[DFT (r2SCAN)] FePd5 (151) (Cmmm): E_surf = 1.73 J/m²
[r²SCAN+rVV10] NaAcS2 (10-17) (R-3m): E_surf = 0.56 J/m²
[DFT (r2SCAN)] orthorhombic calcium titanate (001): E_surf = 1.13 J/m²
[r²SCAN+rVV10] Ho(TeO3)Cl (010) (Pnma): E_surf = 0.64 J/m²
[DFT (r2SCAN)] PaZn3 (0001) (P63/mmc): E_surf = 1.42 J/m²
[DFT (r2SCAN)] Ca2GaGeN (100) (P21/m): E_surf = 0.71 J/m²
[DFT (r2SCAN)] MnVTe3 (10-1) (P21/m): E_surf = 0.20 J/m²
[DFT (r2SCAN)] perovskite europium manganite (010): E_surf = 1.34 J/m²
[r²SCAN+rVV10] Ti5Te4 (I4/m), (110) surface: E_surf = 0.60 J/m²
[DFT (r2SCAN)] CaNi4In6 (111) (I-42m), spin-paired calculation: E_surf = 1.20 J/m²
[DFT (r2SCAN)] Mn12Fe17 (100) (I-43m): E_surf = 1.98 J/m²
[r²SCAN+rVV10] Ca3Bi2O (120) (Pbam): E_surf = 0.66 J/m²
[DFT (r2SCAN)] Fe13Co2 (310) (C2/m): E_surf = 2.63 J/m²
[DFT (r2SCAN)] RhAl2 (331) (Fd-3m): E_surf = 1.74 J/m²
[DFT (r2SCAN)] BaCaPb (112) (Pnma): E_surf = 0.62 J/m²
[DFT (r2SCAN)] MgNi2-type NbZn2 (10-13): E_surf = 2.18 J/m²
[DFT (r2SCAN)] Li4Fe3GaO8 (0001) (R-3m): E_surf = 1.08 J/m²
[DFT (r2SCAN)] Fe3CoGa (01-12) (R-3m): E_surf = 2.38 J/m²
[DFT (r2SCAN)] Hf3MoZn2 (010) (Cmmm): E_surf = 1.97 J/m²
[DFT (r2SCAN)] Ti3TaIn2N2 (0001) (P3m1): E_surf = 1.85 J/m²
[DFT (r2SCAN)] TiVGeC (01-11) (P-3m1): E_surf = 2.09 J/m²
[DFT (r2SCAN)] Fe13Ge3 (111) (Pm-3m): E_surf = 2.08 J/m²
[DFT (r2SCAN)] Yb2Fe3O7 (0001) (P63/mmc): E_surf = 0.80 J/m²
[r²SCAN+rVV10] magnesium thiogallate (MgGa2S4) (I-4), (100) facet: E_surf = 0.79 J/m²